A Si substitutional on Sb (SiSb) in Ti3Sb (I4/mmm, No. 139) (1/9 substitution) was studied in DFT (PBEsol) (remark: doubtful), where its total magnetization of the cell equals 0.000 Bohr magnetons.
Within r²SCAN+rVV10, W3S2Te2Se2 (Imm2) (remark: doubtful: the gap is so narrow that the bands may be inverted) is found to have a harmonic average of the effective mass of holes over crystal directions of 0.661 m_0.
Within DFT (r2SCAN), a (100)-cut slab of Ga2Pt2Ba (approx. thickness 9 Å, Al instead of the outermost Ga) is found to have a DOS near E_F (about ±0.2 eV) of 0.450 states/eV per atom.
Within MS1, Sn3CeS8 (Pm-3m, No. 221) is found to have an E_f of -0.26 eV/atom.